Computed values

formula	symmetry	case	theory	remark	result
InxGa1−xSe (x = 0.5)	P-6m2, No. 187	random substitutional alloy	HSE06	-	calculated E_gap 1.4 eV
AsMgPSi	Cc, No. 9	neutral As vacancy (VAs), As-rich limit	r2SCAN	-	energy of formation 3.1 eV
KTaS5	P21/c	interstitial H, in the growth that favours it most	r2SCAN with HSE06 band edges	-	formation energy ΔE_f with the Fermi level at the center of the bandgap 1.16 eV
(010)-oriented Ag5O4Si surface	Pnnm, No. 58	O-terminated, with 2 O beneath, from the bulk band edges	HSE06	-	CBM depth below vacuum 4.9 eV
C4N4PtRb2	Imma, No. 74	interstitial Rb (Rb(i)), equilibrated with the crystal's decomposition phases	r2SCAN with HSE06 band edges	further charges may be stable	formation energy ΔE_f with the Fermi level at the center of the bandgap -1.37 eV
(110)-oriented Cs2P3 surface	Fmmm, No. 69	Cs-terminated, with 2 P beneath, from the bulk band edges	r2SCAN+rVV10	-	IP 2.7 eV
(112)-oriented kesterite Ag2GeS4Zn surface	I-4, No. 82	S-terminated, with Ag2ZnGe beneath, from the bulk band edges	HSE06	-	IP 7.5 eV
(111)-oriented BaCu2O3 surface	Cmmm, No. 65	O-terminated, with Cu beneath, from the bulk band edges	r2SCAN	-	CBM depth below vacuum 3.3 eV
(10-11)-oriented GeP3 surface	R-3m, No. 166	GeP-terminated, with 2 P beneath	r2SCAN	-	isotropic part of the surface stress tensor (positive for tension) -0.5 N/m
fersmite (CaNb2O6)	-	neutral Nb vacancy (VNb), Nb-rich limit	r2SCAN	-	energy of formation 13.9 eV
(10-10)-oriented Ba3S2Te surface	P-3m1, No. 164	terminated by a half layer of BaTe, with BaS beneath	r2SCAN+rVV10	-	surface energy σ 0.8 J m-2
C	Fd-3m	Be on C's site next to Be on C's site	HSE06	-	net magnetic moment of the defect with charge +1 1 μB; net magnetic moment of the defect with charge 0 2 μB; net magnetic moment of the defect with charge -1 1 μB; net magnetic moment of the defect with charge -2 0 μB